formula	symmetry	functional	result
O1 Si1 Zn3	Imma, No. 74	r²SCAN	density 5.471 g cm⁻³; mean NN distance 2.234 Å; lattice constant a 5.281 Å; b-axis lattice constant 9.355 Å; lattice parameter c 5.903 Å; mean distance between the zinc site and the 2 closest atoms 2.223 Å
CaBeSe2	I-42d	PET-OMat-S (machine-learned potential)	V/N 22.6 Å³/atom